Ag5Au2 in C2/m by EAM (force field) => volume 17.0 Å³ per atom
Zr4Hf4Sc3 in Immm by DFT (r2SCAN) => volume 23.2 Å³ per atom